First-principles data

α-quartz silicon dioxide [P3221], phosphorus on the oxygen site (P(O)), total magnetic moment 2 μB for q = +1 and 1 μB for q = 0 / HISS (remark: the spin is unsure; this method missed its lab check) / (+1/0) defect level above the top of the valence band 2.96 eV / (+1/0) defect level below the bottom of the conduction band 6.01 eV
gaseous Ni(dmap)2, name: bis(1-dimethylamino-2-propoxo)nickel / binary-encounter-Bethe (BEB) theory on Hartree-Fock orbitals with an ωB97M-V threshold (remark: not checked against measurements; Hartree-Fock's electronic state may differ from DFT's) / Maxwellian EII rate coefficient at kT_e = 2 eV 9.9e-16 m³/s / Maxwellian EII rate coefficient at kT_e = 3 eV 6.3e-15 m³/s / Maxwellian EII rate coefficient at kT_e = 5 eV 3.8e-14 m³/s / Maxwellian EII rate coefficient at kT_e = 10 eV 2.1e-13 m³/s
gas-phase reaction Zn(OiPr)2 + NH3 → Zn(NH2)(OiPr) + iPrOH / transition-state theory on r2SCAN-D4//PBE0-D3(BJ) (remark: not checked against measurements; the saddle lies below the separated products; the reactants first form a complex; the barrier from the reactants' complex may be much higher) / log10 of the rate per molecule in s⁻¹ at a co-reactant partial pressure of 100 Pa and 200 °C 2.7 / log10 of the rate per molecule in s⁻¹ at a co-reactant partial pressure of 100 Pa and 300 °C 2.6 / log10 of the rate per molecule in s⁻¹ at a co-reactant partial pressure of 100 Pa and 400 °C 2.6
bare Ni(100), surface Ni atom (bonded to 12 Ni; 1.7 Å below the surface's top heavy atom; one of 16 alike) / PBEsol ΔSCF on r2SCAN+rVV10 geometries (remark: its calibration, in a metal, may not carry over; about the mean of a spin-split line) / Ni 2p3/2 XPS peak position on a Fermi-referenced binding-energy scale calibrated with one measured line 852.14 eV
OH-terminated amorphous HfO2 (6.7 OH nm⁻²), reaction O-H* + Hf(MeCp)2Me(OMe) → O-Hf(MeCp)2(OMe)* + CH4 (Hf(MeCp)2Me(OMe) = methoxo(methyl)bis(methylcyclopentadienyl)hafnium) at a full inhibitor layer of butylphosphonic acid (bound by BuPO3H2 + OH* → PC4H10O3* + H2O; 3.3 per nm²), in-plane cell area 1.19 nm² / optB88-vdW//r2SCAN+rVV10 (remark: not checked against measurements; a spectator ligand has slipped on or left its metal; one patch of a glass that a learned potential made; the separated products may be too high) / ΔE_rxn (separated reactants → separated products) -0.42 eV
4H-silicon carbide [P63mc], interstitial molybdenum (Mo(i)), ground-state configuration in each charge state / HSE06 (remark: the spin is unsure; not checked against measurements) / E_f(strained) − E_f(unstrained) for q = +2 at EF = E_VBM, hydrostatic ΔV/V0 = -1.5% 316 meV / E_f(strained) − E_f(unstrained) for q = +2 at EF = E_VBM, hydrostatic ΔV/V0 = +1.5% -303 meV / ΔE_form (-2% biaxial strain, (001) plane, q = +2, EF at VBM) 1108 meV / ΔE_form (+2% biaxial strain, (001) plane, q = +2, EF at VBM) -698 meV / change in defect formation energy at -1% strain under uniaxial stress along [100] for charge state +2, most favorable orientation, Fermi level at the VBM 296 meV / change in defect formation energy at +1% strain under uniaxial stress along [100] for charge state +2, most favorable orientation, Fermi level at the VBM -136 meV
copper [Fm-3m], pair of substitutional fluorine atoms on the Cu sublattice, 108-site supercell, 5.12 Å apart, on lattice sites 4.37 Å apart, sharing no host neighbours / PBEsol on rescaled r2SCAN geometries (remark: the same calculation in r2SCAN missed its lab check on indium's pairs in Cu and Ag) / binding energy (positive for attraction) 0.012 eV
gaseous AlMe2(OMe2), name: (dimethyl ether)dimethylaluminium / ωB97M-V//ωB97X-D3(BJ) (remark: not checked against measurements) / adiabatic ionization potential 4.50 eV
alpha-Al2O3 [R-3c], Ge on Al's site, in its lowest form at each charge / r2SCAN (remark: not checked against measurements) / (+1/-1) defect level above the top of the valence band 4.81 eV / pressure coefficient of the (+1/-1) charge transition level with respect to the valence band edge 33 meV/GPa / rate of change with pressure of EC − ET for the (+1/-1) level 17 meV/GPa
4H-SiC(11-20) with an overlayer of SiO2, Si dangling bond (backed by three C) with added F (charge +1; spin moment 1 μB; at the interface; nearest its centre are F at 0.8 Å, Si at 0.8 Å and C at 2.2 Å) in a stack / PBEsol on HSE06 geometries (remark: atoms' shifts narrowly missed their lab check; one small model of the interface; includes a wider rearrangement of the stack) / initial-state contribution to the defect-induced O 1s binding-energy shift of an atom 3.1 Å from the defect's center 0.28 eV / defect-induced initial-state Si 2p binding-energy shift for one atom 3.2 Å from the defect center (lower-valued of 2 site types at that distance) 0.45 eV / initial-state Si 2p core-level shift (CLS) in binding energy due to the defect for a single atom at 3.2 Å from its centre (higher in value of 2 inequivalent sites there) 0.77 eV / initial-state contribution to the defect-induced C 1s binding-energy shift of an atom 3.2 Å from the defect's center 1.02 eV / initial-state contribution to the defect-induced Si 2p binding-energy shift of an atom 3.3 Å from the defect's center 0.35 eV / defect-induced initial-state O 1s binding-energy shift for one atom 3.3 Å from the defect center (lower-valued of 2 site types at that distance) 0.66 eV
Ti on B's site in free-standing monolayer h-BN / r2SCAN+rVV10 / favored charge state with the Fermi energy at the gap centre 0.00 e
tetragonal rutile stannic oxide, vacancy–hydrogen complex (V(Sn)–H(i)), charge -3, C1 but nearly Cs symmetry, local vibrational mode: the highest of 3 found about its light atoms, mainly a stretch of O-H / r2SCAN (remark: further local modes may be missing) / fraction of the mode's kinetic energy localized on the defect's H atom 0.94 / mode kinetic energy fraction on O at 0.98 Å from the defect's H 0.06 / polar angle θ of the displacement relative to c (defect H) 29 °
a-InGaZnO (In:Ga:Zn = 1:1:4), Zn atom (bonded to 4 O; 3.45 Å from the defect) at an O vacancy holding one H (charge +1; as H on metal; the missing O was bonded to 4 Zn; nearest metals Zn at 2.0 Å, Zn at 2.0 Å, Zn at 2.0 Å, Zn at 3.0 Å and Zn at 3.4 Å) / r2SCAN (remark: not checked against measurements; a learned potential made the glass; without the cell's charged background, about 0.2 eV higher per unit of positive charge; with the core hole its sign may differ) / initial-state chemical shift of the Zn 1s binding energy from its mean in the defect-free film 0.16 eV / initial-state Zn 1s core-level binding energy shift relative to the same atom in the defect-free structure 0.06 eV
aqueous oxidation of the Si-Si bond of Si(OSiH3)(SiH3)2-SiH3 (a cluster model of silicon under its native oxide) by H2O2, reactants plus 3 explicit H2O, etchant conc. 1 M, multistep oxidative route / PBE0-D3(BJ)/SMD//B3LYP-D4 (remark: this method missed its lab check) / Δ‡G at 25 °C (greatest increase from the reactants or any preceding local minimum) 93.7 kJ mol⁻¹ / per-bond log10 TST rate (rate in s⁻¹) for 1 M etchant at T = 25 °C -3.6
V_Zn + H near the interface of an amorphous HfO2 film on amorphous InGaZn4O7, at a depth of 2.2 Å in amorphous InGaZn4O7 from interface 1 / r2SCAN (remark: one site in one model; the passivant doesn't stay bonded at the defect; its depth differs with its charge; this method missed its lab check) / bond length O-H (q = -1) 1.020 angstrom / harmonic O-H stretch frequency at charge -1 2599 cm⁻¹ / anharmonic O–H stretch-mode frequency at charge state -1 1991 cm⁻¹ / harmonic O-D stretch wavenumber at charge state -1 1892 cm⁻¹ / anharmonic fundamental O–²H stretch wavenumber, charge state -1 1571 cm⁻¹
C11b-phase WSi2 bicrystal boundary of symmetric tilt type, with grain boundary plane (109) and rotation axis [010] / r2SCAN / distance from the centre of the largest interstitial void to the nearest atomic nucleus 2.10 angstrom
titanium mononitride [Fm-3m], interstitial chlorine diffusion, highest transition state on the 3D diffusion pathway, Cl neighbors N ×4 and Ti ×4, host N moved off-lattice, with Cl dislodging one N and taking its place in the equilibrium geometry / r2SCAN / shortest Cl-N interatomic distance 2.02 angstrom / shortest Cl-Ti interatomic distance 2.14 angstrom / d(Cl–V_N) with the vacancy at the nearest ideal N site 1.17 angstrom / Cl jump distance 1.21 angstrom
YRh5 [P6/mmm] / TASK (remark: not checked against measurements; the lattice has imaginary phonons at 295 K in one or more functionals) / ρ₀λ product along a (constant mean free path approximation) 8.78 ×10⁻¹⁶ Ω m² / resistivity–mean free path product for transport along c, constant-λ approximation 5.54 ×10⁻¹⁶ Ω m² / direction-averaged ρ₀λ product (constant mean free path approximation) 7.35 ×10⁻¹⁶ Ω m²
bulk solid NiCl2 [R-3m], etch reaction NiCl2(s) + SMe2(g) → NiCl2(SMe2)(g) / rev-vdW-DF2//r2SCAN+rVV10 (remark: only r2SCAN+rVV10 has a lab check's verdict) / overall reaction energy per removed atom 0.96 eV
amorphous In-Ga oxide (In:Ga = 3:1), O atom (bonded to 3 In and 1 Ga; 2.93 Å from the defect) at interstitial H (charge -1; as a hydroxyl; nearest metals In at 2.6 Å, Ga at 2.8 Å, Ga at 2.8 Å, In at 2.9 Å and Ga at 3.0 Å) / LAK on r2SCAN geometries (remark: such values missed their lab check; a learned potential made the glass; it may ionize in a larger cell; metals trap two of the electrons, and in HSE06 such forms are almost never as stable as charge +1) / ¹⁷O quadrupolar coupling constant C_Q 2.15 MHz
a-InGaZnO (In:Ga:Zn = 5:1:3), O atom (bonded to 2 In, 1 Ga and 1 Zn; 3.92 Å from the defect) at interstitial H (charge -1; as a hydroxyl; nearest metals Zn at 2.4 Å, In at 2.6 Å, Zn at 2.6 Å, In at 2.7 Å and Zn at 2.9 Å) / r2SCAN (remark: not checked against measurements; a learned potential made the glass; it may ionize in a larger cell; metals trap two of the electrons, and in HSE06 such forms are almost never as stable as charge +1; includes a lasting rearrangement of the glass; without the cell's charged background, about 0.2 eV higher per unit of positive charge; with the core hole its sign may differ) / initial-state chemical shift of the O 1s binding energy from its mean in the defect-free film 0.55 eV / initial-state O 1s core-level binding energy shift relative to the same atom in the defect-free structure -0.24 eV
atomic Ir adsorbed on Ir(211) precovered with 16.4 B per nm², 1.09 nm² cell / rev-vdW-DF2 (remark: this method missed its lab check on clean surfaces; the surface itself rearranges; an adsorbed state may be short-lived) / E_f vs. bulk Ir -0.27 eV / ΔE_ads relative to the clean surface (positive = weaker adsorption) -0.79 eV
InGaZnO4 (amorphous, low density, 4.75 g/cm³), Ga atom (with a share of the trapped electrons; neighbours O at 1.87, 1.89 and 1.94 Å; nearest metal Ga at 2.42 Å; 3.14 Å from the defect) at interstitial H (charge -1; as a hydroxyl; nearest metals Ga at 2.4 Å, Zn at 2.6 Å, In at 2.6 Å, Ga at 3.0 Å and Ga at 3.1 Å) / HSE06 ΔSCF on r2SCAN geometries (remark: not checked against measurements; a learned potential made the glass; metals trap two of the electrons, and in HSE06 such forms are almost never as stable as charge +1; includes a lasting rearrangement of the glass; without the cell's charged background, about 0.2 eV higher per unit of positive charge) / Ga 2p XPS binding energy shift vs. the mean over Ga atoms in the defect-free film -0.61 eV
one N atom replacing one O atom in amorphous In-Ga-Zn oxide (In:Ga:Zn atomic ratio 3:2:1), charge -1, as a nitride ion, with N bonded to Ga at 1.85 Å, Ga at 1.87 Å, In at 2.11 Å / r2SCAN (remark: a learned potential made the glass) / maximum harmonic wavenumber ν̃_max of the defect atoms, host held fixed 726 cm⁻¹ / Bader charge on that N atom -1.60 e
rhodium metal [Fm-3m], pulled along [100] under a steady isostatic pressure of 4 GPa, otherwise free to deform, stress and strain zeroed after pressurization / r2SCAN (remark: run without spin, though a magnetic state lies lower at the highest stress) / interatomic distance for the most elongated Rh–Rh neighbor pair under 0% tensile strain 2.675 angstrom / interatomic distance for the most elongated Rh–Rh neighbor pair under 1% tensile strain 2.684 angstrom / interatomic distance for the most elongated Rh–Rh neighbor pair under 2.5% tensile strain 2.699 angstrom / interatomic distance for the most elongated Rh–Rh neighbor pair under 5% tensile strain 2.725 angstrom / interatomic distance for the most elongated Rh–Rh neighbor pair under 7.5% tensile strain 2.752 angstrom / interatomic distance for the most elongated Rh–Rh neighbor pair under 10% tensile strain 2.780 angstrom
polar orthorhombic ZrO2 (No. 29) with 6.25% of the anions replaced by N and 3.12% of the O sites vacant to balance charge, 0 GPa, relaxed Zr32O58N4 supercell, single domain, 1-axis on the long axis, 3-axis on the polarization vector as defined from cubic fluorite / PBEsol (remark: not checked against measurements; the polar phase is strongly distorted; a more distorted form of the stress-free polar phase is lower) / elastic stiffness coefficient c44 (Voigt notation) 69 GPa / elastic stiffness coefficient c55 (Voigt notation) 66 GPa / elastic stiffness coefficient c66 (Voigt notation) 92 GPa
a single Pt adatom on monolayer MoS2 / HSE06+D3(BJ)//r2SCAN+rVV10 (remark: the same calculation in r2SCAN+rVV10 missed its lab check on metal adatoms) / Ead, free-atom reference (negative for exothermic adsorption) -2.999 eV
Cr-substituted AlN in the layered hexagonal phase, kept flat, with Cr at 4.17% cation-site occupancy, zero external stress, random alloy modelled by one Al46Cr2N48 SQS / PBEsol (remark: not checked against measurements) / a-axis length 3.309 angstrom / unit-cell edge c 4.135 angstrom
Mo(110)-(2×1) with 0.5 ML of O in threefold hollow sites, C atom (bonded to N and 2 C; one of 2 alike) of intact adsorbed benzotriazole, surface coverage 0.89 nm⁻² / r2SCAN ΔSCF on r2SCAN+rVV10 geometries (remark: its lab check passed, but had no case like this) / C 1s XPS peak position on a Fermi-referenced binding-energy scale calibrated with one measured line 285.64 eV
silicon [Fd-3m], Pd_i at the (111) ESF, charge state 0 / r2SCAN (VASP) / Bader charge of Pd at the lowest-energy site in or adjacent to the fault -0.6 e / distance from Pd to its nearest Si neighbor at the most energetically favorable site within or next to the fault 2.369 angstrom / QTAIM charge of Pd at a site remote from the fault -0.4 e / d_min(Pd–Si) far from the fault 2.455 angstrom / relaxation volume Ω_rel in the bulk-like region distant from the fault 7.8 Å^3
Al-substituted polar orthorhombic ZrO2 with Al on 6.25% of cation sites and 1.56% of the O sites vacant to compensate it, epitaxially strained to the (111) plane of the polar phase at -1% biaxial strain, in its own lowest-energy orientation, single Zr30Al2O63 SQS / r2SCAN+rVV10 (remark: not checked against measurements; the polar phase is strongly distorted; the best-oriented polar phase is strongly distorted) / film energy relative to the polar orthorhombic phase (Pca2_1) film 0.0 meV per formula unit
the gas-phase reaction MgH2 + H2O → MgH(OH) + H2 / CCSD(T)//PBE0-D3(BJ) (remark: not checked against measurements; the reactants first form a complex; the barrier from the reactants' complex may be much higher) / one-step activation enthalpy at 298 K relative to the separated reactants -37.5 kJ mol⁻¹